First-principles data

At the HSEsol level, the (110) surface plane of WMoSi2 (P4mm, No. 99) (13.4 Å film) shows a work function of 4.61 eV. At the rev-vdW-DF2 level, a film with its surfaces parallel to the (11-20) planes of La2PtPd (about 8 Å thick ({110} on the underlying cubic axes), with Lu for the outermost La) shows a work function of 3.90 eV.